Calculated properties

PBEsol run on AlIn3N4 (space group #8) finished: compression modulus = 148 GPa
PBEsol run on TaTiW2 (space group #123) finished: compression modulus = 233 GPa